Crystal & System & Method & Remark & Energy required for removal at the least strongly held site found, any ligands being taken from the surface [eV] \\
\hline
initially clean m-ZrO$_2$(-111) with an adsorbed HF density of 6.8 × 10¹⁴ cm⁻² & removal of one surface atom as ZrF4(g), 1.33 nm² surface cell & RPBE//r2SCAN+rVV10 & not checked against measurements; a rebuilt layer, which a real surface needn't reach; an upper bound & 3.54 \\
initially bare a-HfO$_2$ with 15.1 HCl adsorbed per nm² & removal of one surface atom as HfCl4(g), 1.20 nm² surface cell & r2SCAN+rVV10 & not checked against measurements; a rebuilt layer, which a real surface needn't reach; an upper bound; one patch of a glass that a learned potential made & 1.64 \\
hydroxylated α-Al$_2$O$_3$(0001) with 15.3 bridging OH/nm², after adsorption of 0.7 HF/nm² & removal of one surface atom as H2O(g), 1.37 nm² surface cell & r2SCAN+rVV10 & not checked against measurements; a rebuilt layer, which a real surface needn't reach; an upper bound & 0.64 \\
initially bare diamond(100), with symmetric dimers (2×1), after adsorbing 11.9 F per nm² & removal of one surface atom as CF2(g), 1.01 nm² cell & r2SCAN+rVV10 & not checked against measurements; an upper bound; r2SCAN+rVV10's magnetism here may be an artefact & 7.72 \\